crystal & space group & system & theory & remark & smallest-magnitude principal component of the indium-115 hyperfine interaction [MHz] & A(¹¹⁵In) principal value (second largest in magnitude) [MHz] & A(¹¹⁵In) principal value (largest in magnitude) [MHz] \\
\hline
cubic indium oxide & - & Fe$_\text{In}$, charge +1, spin 2, on the In site with 6 O at a mean 2.19 Å, about C2 symmetry, nucleus: In with 6 O at 2.17 to 2.21 Å, 3.36 Å from the atom with the most spin, mean of 2 alike & HSE & the isotropic part lacks core polarization & 2.39 & 3.14 & 4.50 \\
IGZO & P2/m, no. 10 & O$_\text{i}$–Hf$_\text{In}$ center, Ga and Zn ordered in rows, charge 0, spin 1/2, on the In site with 6 O at a mean 2.19 Å, about Cs symmetry, nucleus: In with 6 O at 2.13 to 2.28 Å, 3.04 Å from the atom with the most spin, mean of 2 alike & HSE & this charge is never the stable one; the isotropic part lacks core polarization & -11.1 & -11.3 & -11.9 \\